Simulation summary

When tetragonal Hf-V-Rh compound Hf<sub>3</sub>VRh<sub>4</sub> (No. 139) is calculated with HSE06, the theoretical band gap is 0.00 eV.